r2SCAN ΔSCF on r2SCAN+rVV10 geometries gives a C atom (in CH3; bonded to 3 H, and to 3 Co of the surface) of the adsorbed product of the step NMe2* → NMe* + CH3* (earlier: NMe2 is adsorbed alone) on clean Co(0001) (areal coverage of 1.19 per square nanometer) (remark: not checked against measurements; the product may have lower forms) a core-level C 1s binding-energy shift (relative to C bonded to 3 H and N in gaseous HNMe2, after adding the adsorbate-free surface's work function) of -2.58 eV, an initial-state part of the C 1s shift (relative to C bonded to 3 H and N in gaseous HNMe2, after adding the adsorbate-free surface's work function) of 1.14 eV and a final-state (screening) part of the C 1s shift (relative to C bonded to 3 H and N in gaseous HNMe2, after adding the adsorbate-free surface's work function) of -3.72 eV.
optB88-vdW//rev-vdW-DF2 gives the elementary step Ru(PF3)5* → Ru(PF3)4* + PF3* over Ru(0001) in the presence of 5.7 preadsorbed NH species per nm² (supercell area of 1.59 nm²) (remark: the same calculation in rev-vdW-DF2 missed its lab check on clean surfaces' barriers; only an estimate, as no saddle converged) an activation energy from the adsorbed reactant of 0.91 eV and an apparent activation barrier, referenced to the gas-phase reactant of 0.07 eV.
r2SCAN+rVV10 gives (0001)-oriented WZ GaN between two shorted SrNbO3(001) electrodes terminated by SrO planes (8 cation planes thick, cubic perovskite SrNbO3 strained to fit the film, abrupt single-domain model, planes counted from the interface that the polarization points away from) (remark: not checked against measurements; an electrode reconstructed) a local cation–anion polar displacement normal to the interface at cation plane 1 of 0.67 Å, a local cation–anion polar displacement normal to the interface at cation plane 2 of 0.59 Å, a local cation–anion polar displacement normal to the interface at cation plane 3 of 0.59 Å, a local cation–anion polar displacement normal to the interface at cation plane 4 of 0.60 Å, a local cation–anion polar displacement normal to the interface at cation plane 5 of 0.59 Å and a local cation–anion polar displacement normal to the interface at cation plane 6 of 0.59 Å.
binary-encounter-Bethe (BEB) theory on G0W0 levels//ωB97X-D3(BJ) predicts that gaseous ScH2(OH) (name: dihydrido(hydroxo)scandium) (remark: not checked against measurements) has a total cross section for ionization by electron impact at 70 eV of 7.14 Å², a total cross section for ionization by electron impact at 100 eV of 6.92 Å², a total cross section for ionization by electron impact at 200 eV of 5.52 Å², a total cross section for ionization by electron impact at 500 eV of 3.28 Å² and a total cross section for ionization by electron impact at 1000 eV of 2.00 Å².
LDA + Kubo-Greenwood on PBEsol geometries gives a random distribution of Br on the Ta sublattice of Ta (elemental tantalum) (space group Im-3m) (concentration of 3.0 per 100 host sites, no thermal vibrations, isotropic average) a residual electrical resistivity of 21.2 micro-ohm cm and a residual resistivity per unit defect concentration of 7.1 μΩ cm per % of sites.
rev-vdW-DF2 predicts that an ordered monolayer of the alkyne C20H38 (C-H* + R-C≡CH → C-CH=CHR*, R = octadecyl) on H-terminated (111) face of diamond, one H on every top C atom (molecules packed at 5.21 per nm², 2 to a cell) (remark: this kind of calculation missed its lab check; such changes were mostly too negative) has a ΔΦ (vacuum level shift, no band bending) of -0.41 eV.
DFT-HSE06 gives the Hf_Al defect in w-aluminium nitride (charge 0, spin 1/2, about Cs symmetry, nucleus: Al with 4 N at 1.87 to 1.89 Å, 3.26 Å from the atom with the most spin) (remark: the isotropic part lacks core polarization) a ²⁷Al Fermi contact coupling A_iso of 35.1 MHz and a ²⁷Al anisotropic hyperfine constant b (A∥ = a + 2b) of 1.68 MHz.
DFT-HSE06 gives substitutional gallium (Ga_Si) near the interface in an amorphous SiO2-on-InGaZnO4 stack, both layers amorphous (d = 1.0 Å from interface 2 into a-SiO2, local coordination 4 × O) (remark: one site in one model; a metastable level; involves a charge at which the stack's own anions bond to each other; this method missed its lab check; includes rebonding) a configuration-coordinate difference ΔQ between the +1 and 0 charge states of 10.6 amu^½ Å.
ωB97X-D3(BJ) predicts that the protonolysis reaction TiBr4(g) + CH3OH(g) → Ti(CH3O)Br3(g) + HBr(g) has a S(products) − S(reactants) at 298 K and 1 bar of 8.8 J/(mol K).
PBEsol ΔSCF on r2SCAN+rVV10 geometries predicts that an S atom (bonded to 2 H, and to Ge of the surface) of intact adsorbed H2S on adsorbate-free Ge(100) with buckled Ge-Ge dimers in a p(2×2) arrangement (areal coverage of 0.78 per square nanometer) (remark: not checked against measurements; less sure, as electrons probably drifted into a level that the hole pulls down) has a XPS chemical shift of S 2p3/2 vs. S bonded to 2 H in H2S(g) of -1.15 eV.
HSE06 on r2SCAN geometries gives an O atom (bonded to 3 Ga and 1 Zn; to 2 Ga and 1 Zn without the defect; 3.21 Å from the defect) at interstitial H (charge +1; as a hydroxyl; nearest metals Ga at 2.3 Å, Ga at 2.4 Å, Ga at 2.7 Å, Ga at 3.0 Å and Ga at 3.0 Å) in amorphous 1:4:1 indium-gallium-zinc oxide (remark: such values missed their lab check; a learned potential made the glass) an electric quadrupole coupling constant C_Q of the O-17 nucleus of -3.58 MHz.
DFT-r2SCAN gives C on Si's site next to vanadium (V, which isn't a vacancy) on Si's site in 4H-SiC (space group P63mc) (4H polytype, charge -1, C1 symmetry, local vibrational mode: the 2nd highest of 5 found about its light atoms, mostly of atoms other than the defect's C, in a phonon gap) (remark: its lab check passed, but had no case like this; the defect has a further local mode, which wasn't calculated) a wave number within the harmonic approximation of 706 cm^-1, a harmonic vibrational frequency (96-site supercell, single k-point) of 704 cm^-1 and an ω_harm (¹²C → ¹³C at the defect's C) of 704 cm^-1.
HISS gives an oxygen vacancy with S added, close to the interface between Al2O3 and As-terminated In0.5Ga0.5As(001) (a-Al2O3, 1.0 Å from interface 1 = upper As-terminated In0.5Ga0.5As(001) surface in contact with Al2O3) (remark: one site in one model; includes a wider rearrangement of the stack; not checked against measurements) a passivation reaction energy (negative if exothermic) exchanging atoms with orthorhombic S8 (Fermi level at mid-gap of In0.5Ga0.5As) of -1.42 eV and a passivation reaction energy (negative if exothermic) from H2S, releasing H2 (Fermi level at mid-gap of In0.5Ga0.5As) of -0.93 eV.
HSE06 on r2SCAN geometries predicts that a Zn atom (bonded to 4 O; to 5 O without the defect; 3.14 Å from the defect) at an O vacancy holding two H (charge 0; as two H on metals; the missing O was bonded to 2 In and 2 Zn; nearest metals Zn at 2.1 Å, In at 2.3 Å, In at 2.5 Å, In at 3.0 Å and Zn at 3.3 Å) in amorphous In-Zn mixed oxide with a molar In-to-Zn ratio of 2:1 (remark: such values missed their lab check; a learned potential made the glass; includes a lasting rearrangement of the glass) has a ⁶⁷Zn C_Q of 21.7 MHz.
HSE06 ΔSCF on r2SCAN geometries predicts that an In atom (with a share of the trapped electrons; neighbours O at 2.16, 2.23, 2.25, 2.37 and 2.56 Å; nearest metal Zn at 2.91 Å; 3.02 Å from the defect) at interstitial H (charge -1; as a hydroxyl; nearest metals In at 2.4 Å, In at 2.5 Å, Zn at 2.6 Å, Zn at 2.8 Å and In at 3.0 Å) in amorphous In-Zn mixed oxide with a molar In-to-Zn ratio of 1:3 (remark: not checked against measurements; a learned potential made the glass; it may ionize in a larger cell; metals trap two of the electrons, and in HSE06 such forms are almost never as stable as charge +1; without the cell's charged background, about 0.2 eV higher per unit of positive charge) has an In 3d core-level binding energy shift relative to the In average in the defect-free film of -0.62 eV.
r2SCAN ΔSCF on r2SCAN+rVV10 geometries gives a C atom (in C5H7O2; bonded to 3 H and C; one of 2 alike) of reacted acetylacetone (enol) (split into C5H7O2 (on Zn) and H (on O)) on ZnO(10-10) (wurtzite, clean surface) (areal coverage of 0.75 per square nanometer) (remark: other products may be lower) a C 1s core-level binding energy (CLBE, from the surface's pre-adsorption vacuum level, aligned to one measured peak) of 290.27 eV.